First-principles data

Calculations on tetragonal Sr5Si3 (No. 140) with r²SCAN yield a nearest neighbours (Si–Si) of 2.46 Å and a nearest neighbours (Sr–Si) of 3.27 Å.